According to RPBE, Ta replacing Si at the (113) twin boundary in C54-phase TiSi₂ (1 solute atom per 0.72 nm², axes chosen with a < b < c) (remark: not checked against measurements; the fracture surfaces are metastable) has a ΔW_sep per solute atom (Rice-Wang), solute at the most stable site of either fracture surface, negative for embrittlement of -0.05 eV.
According to RPBE-D3//r2SCAN+rVV10, CF2 adsorbed on α-cristobalite SiO2(101) with 4.9 OCH3 per nm² (coverage 0.61 per nm², reacted: C2H3F2 (with CH3 from the surface, on O)) (remark: not checked against measurements; other products may be lower) has a reactive adsorption energy E_ads vs. gas-phase adsorbate (more negative = stronger binding) of -3.25 eV.
According to DD-r2SCAN, the (Se_Si + N_Si) complex in diamond cubic elemental silicon (Fd3̄m) (most stable geometry for each charge state) has a relaxation volume of the defect with charge +1, electron chemical potential at the VBM of -16.4 Å^3, a relaxation volume for q = +1, EF at the CBM of -19.1 Å^3, a ∂E^f/∂ε_biax, (001) plane, tensile ε > 0, q = +1, EF = VBM of 128 meV/%, a strain derivative of the defect formation energy for uniaxial stress along [110] (tensile strain positive), charge state +1, EF at the VBM, minimum over defect orientations of -26 meV/% and a max ∂E_form/∂ε for [110] uniaxial stress, tension positive, maximum taken over orientations, charge state q = +1, εF = VBM of 145 meV/%.
At the harmonic transition-state theory on r2SCAN+rVV10//rev-vdW-DF2 level, the reaction Sc(N(CH3)2)3* → Sc(N(CH3)2)2* + N(CH3)2* on Al/Sc-terminated Al3Sc(111) precovered with 15.3 Al per nm² (lateral cell area: 2.03 nm²) (remark: the same calculation in rev-vdW-DF2 missed its lab check on clean surfaces' barriers; the surface itself rearranges; an adsorbed state may be short-lived; only an estimate, as no saddle converged; may be too fast, as any rise to the separated fragments isn't counted) shows a log10(kf/s⁻¹) at 200 °C of -0.8, a log10(kf/s⁻¹) at 300 °C of 1.5 and a log10(kf/s⁻¹) at 400 °C of 3.2.
According to ωB97M-V/C-PCM//B3LYP-D4, the aqueous oxidation of the Si-Sb bond of SiF3-SbH2 (a cluster model of antimony-doped silicon) by H2O2 (3 further explicit waters, etchant at 1 mol/L, multistep oxidation) (remark: this method missed its lab check) has a ΔG of the reactant complex vs. separated reactants (25 °C) of 33.1 kJ mol⁻¹, an activation free energy ΔG‡ from the isolated reactants to TS1 at 25 °C (H transfer with formation of the Si-O bond) of 32.7 kJ mol⁻¹, a ΔG(INT) vs. separated reactants (adduct, 25 °C) of 40.5 kJ mol⁻¹, a free energy of the second transition state (formation of the Sb-O bond, cleavage of the Si-Sb and O-O bonds and hydrogen transfer) with respect to the isolated reactants at 25 °C of 61.1 kJ mol⁻¹ and a G(product complex) − G(separated reactants) at 25 °C of -413.4 kJ mol⁻¹.
At the PBE0-D3(BJ) on r2SCAN+rVV10 geometries level, the reaction Y-O + HCl → Y-Cl + H-O of one molecule with one Y-O bond in Y₂O₃ in non-crystalline form (mean from a sample of 3 typical bonds) (remark: the same calculation in r2SCAN+rVV10 missed its lab check on reaction energies; a learned potential made the glass; the search is unsure in glasses with a metal; at some sites the attacked bond doesn't fully break; at some sites it includes a lasting rearrangement of the glass) shows a ΔrE relative to the infinitely separated molecule and glass, negative if exoergic of -0.69 eV.
At the r2SCAN+rVV10 level, a capacitor at V = 0 (film: wurtzite GaN (0001), both electrodes: VN (111) with N termination) (8 cation layers, mismatch taken up by straining the rock-salt VN, abrupt interfaces, no domain walls) (remark: not checked against measurements; an electrode reconstructed) shows an out-of-plane zero-field polarization of the structure at the film center, relative to the layered hexagonal phase of 134.5 μC cm⁻² and an out-of-plane strain at the film centre with respect to bulk constrained to the same in-plane lattice of -0.1 %.
According to r²SCAN, an In atom (bonded to 6 O; 2.16 Å from the defect) at an O vacancy with one H 4.1 Å away (charge +1; as H on metal; the missing O was bonded to 4 In; the metals nearest to the vacant site are In at 2.2 Å, In at 2.3 Å, In at 2.5 Å, In at 2.7 Å and Zn at 2.9 Å) in amorphous In-Zn-O with In:Zn = 5:1 (remark: not checked against measurements; a learned potential made the glass; without the cell's charged background, about 0.2 eV higher per unit of positive charge; with the core hole its sign may differ) has an In 1s BE shift (initial state only) vs. mean In BE of the defect-free film of 0.17 eV and a ΔEB(In 1s, initial state) with respect to the same site in the defect-free cell of 0.33 eV.
At the HSE level, interstitial As diffusion in rhombohedral lanthanum aluminium oxide (R3̄c) (path: the lowest for long-range travel, charge -1) (remark: depends on the cell's size; not checked against measurements) shows an E_mig of 1.06 eV.
According to PBEsol ΔSCF on r2SCAN+rVV10 geometries, a Ta atom (in C8H19N2Ta; bonded to 2 N, and to 2 O of the surface) of the adsorbed product of the step O-H* + O-Ta(NtBu)(NEt2)2* → (O)2Ta(NtBu)(NEt2)* + HNEt2 (earlier: Ta(NtBu)(NEt2)3 binds at O-H and loses NEt2 as HNEt2) on a-Ta₂O₅ functionalized with OH at 4.7 groups/nm² (at a coverage of 0.79/nm²) (remark: not checked against measurements; one small patch, and a learned potential made the glass; the surface is metastable, as it has a lower form; the product may have lower forms; less sure for a transition metal in a compound) has a core-level Ta 4f7/2 binding-energy shift (relative to Ta bonded to 4 N in gaseous Ta(NtBu)(NEt2)3) of 0.11 eV.
At the r2SCAN ΔSCF on r2SCAN+rVV10 geometries level, a Cl atom (in Cl2HSi; bonded to Si; one of 2 alike) of reacted SiH2Cl2 (split into Cl2H2OSi (with OH from the slab, with no bond to the surface) and H (on Ge)) on germanium (100) surface (2×1) whose dimers each carry one hydrogen atom and one OH group, with all the groups on the same side of the row (at a coverage of 0.78/nm²) (remark: not checked against measurements; other products may be lower) shows a Cl 2p3/2 binding energy minus that of Cl bonded to Si in gaseous SiH₂Cl₂ of -1.55 eV, a ΔBE_initial(Cl 2p3/2) vs. Cl bonded to Si in SiH₂Cl₂(g) of -0.20 eV and a Cl 2p3/2 core-level shift minus its initial-state part, relative to Cl bonded to Si in gas-phase SiH₂Cl₂ of -1.35 eV.
According to harmonic transition-state theory on RPBE//rev-vdW-DF2, the reaction C6H6* → cyclo[CCHCHCHCHCH]* + H* on Si-terminated Mo3Si(110) precovered with 17.7 Si per nm² (lateral cell area: 1.35 nm²) (remark: the search may have missed a lower arrangement of the layer) has a log10 γ at 300 °C, γ = reaction probability per gas-surface collision of -13.0.
At the PBEsol on HSE06 geometries level, the (N_O + Mg_Al) complex in sapphire (aluminum(III) oxide) (charge 0, spin 1, about C1 symmetry, nucleus: Al with 5 O at 1.83 to 1.96 Å and 1 N at 1.93 Å, 1.93 Å from the atom with the most spin) (remark: the isotropic part lacks core polarization) shows a ²⁷Al isotropic hyperfine coupling constant of -16.0 MHz and a ²⁷Al anisotropic hyperfine constant b (A∥ = a + 2b) of 1.78 MHz.
According to HSE06 on r2SCAN geometries, a Zn atom (bonded to 5 O; 3.65 Å from the defect) at an O vacancy (charge +2; the missing O was bonded to 2 Ga and 1 Zn; nearest metals Ga at 2.0 Å, Ga at 2.3 Å, Zn at 2.5 Å, Ga at 3.1 Å and Ga at 3.4 Å) in amorphous Ga-Zn-O with Ga:Zn = 2:1 (remark: such values missed their lab check; a learned potential made the glass; includes a lasting rearrangement of the glass; the sign means little, as η is near 1) has a QCC C_Q for Zn-67 of -23.6 MHz.
According to ωB97X-D3(BJ), gas-phase ligand exchange between SnHCl and BH₃ to form SnH₂ and BH₂Cl has a length of the newly formed Sn–H bond in the first product of 1.76 angstrom, a MBO of the newly formed Sn–H bond in product 1 of 0.97 and a Hirshfeld charge q(Sn) in the first product of 0.28 e.
According to r²SCAN, erbium-doped ZrO₂ in the polar Pca2_1 phase, Er on 6.25% of cation sites with compensating V_O on 1.56% of O sites ((111) film under 0% biaxial strain, one quasirandom Zr₃₀Er₂O₆₃ supercell, lowest of the unconstrained polarization-reversal paths found, 32 f.u. reversed) (remark: not checked against measurements) has a ferroelectric switching barrier of 28.3 meV per formula unit.
According to HISS, a threefold-coordinated Ge atom with one dangling bond and three Ge neighbours, near the interface between HfO₂ and Ge(001) (0.6 Å into the Ge from interface 1, the upper (001) face of Ge against HfO2, total charge 0, reaction: Ge-H → H in one of that atom's back bonds) (remark: one path at one site in one model; the bonds that change differ from those named; the reactants have a lower arrangement; not checked against measurements) has a forward reaction barrier of 0.54 eV and a reaction energy, ΔE of 0.33 eV.
According to harmonic transition-state theory on rev-vdW-DF2, the reaction H2O2* → 2 OH* on Rh(111) precovered with 1.3 hfac per nm² (1.57 nm² cell, hfac: hexafluoroacetylacetonate) (remark: this method missed its lab check on clean surfaces' barriers; the saddle is mainly another motion than the bond's breaking) has a base-10 logarithm of the per-site reverse rate constant in s⁻¹ at 300 °C and unit coverages of -11.4.
At the RPBE level, Zn_Ni at the Σ3 (111)[11̄0] STGB in CsCl-type NiAl (0.57 nm² per solute atom) (remark: not checked against measurements; the fracture surfaces are metastable) shows a Rice-Wang change in work of separation per solute atom, solute left in its as-cleaved position (negative if embrittling) of -0.81 eV.
According to r²SCAN, nickel trialuminide (Pnma) (Fe3C type, c < a < b setting, sheared along [001] on (010) with all other stresses zero) has a linear-elastic shear modulus of 91 GPa.
According to HSE06-D3(BJ)//r2SCAN+rVV10, the reaction O-H* + SiH2Me2 → O-SiHMe2* + H2 (first ligand exchange) on hydroxylated monoclinic HfO2(-111), with 2.3 terminal OH and 2.3 bridging OH per nm² (1.31 nm² cell) (remark: other bonds change too) has a computed E_gap (thin slab, incl. surface states, TS) of 5.37 eV, a computed thin-slab Eg including surface states after reaction and desorption of any gaseous byproduct of 5.71 eV, a highest occupied level of the slab relative to the vacuum level after the reaction and removal of any gaseous product of -7.01 eV and a position of the reacted slab's lowest empty electronic state relative to E_vac after release of any product gas of -1.30 eV.
At the r2SCAN+rVV10 level, one Pb atom on a free-standing 1H-WSe₂ sheet with a WSe3 vacancy complex cut from the top side, three Se neighbours of the missing W being absent (at the site of strongest binding) shows a height above the mid-plane of the sheet of 0.97 angstrom, a Bader effective charge of Pb, positive for electron loss of 0.46 e, a Hirshfeld-partitioned spin magnetization on Pb of 0.00 Bohr magnetons, a total spin magnetic moment of 0.0 Bohr magnetons, a shortest lead–selenium distance of 3.03 angstrom and a shortest lead–tungsten distance of 3.10 angstrom.
At the rev-vdW-DF2//r2SCAN+rVV10 level, the removal of one surface atom as H2O(g) on bare TiO₂-terminated tetragonal SrTiO₃(001) after adsorption of 9.9 HCl per nm² (A = 1.21 nm² per surface cell) (remark: not checked against measurements; a rebuilt layer, which a real surface needn't reach; an upper bound) shows an energy cost of removal at the easiest site found, with any ligands abstracted from the surface of 1.68 eV.
At the DD-RSH-CAM level, Y_Sn in dizinc stannate (P4₁22) shows a nearest-neighbour Y–O distance, charge state +1 of 2.15 angstrom, an off-center distance of the Y dopant, charge state +1 of 0.24 angstrom, a nearest-neighbour Y–O distance, charge state -1 of 2.15 angstrom and an off-center distance of the Y dopant, charge state -1 of 0.09 angstrom.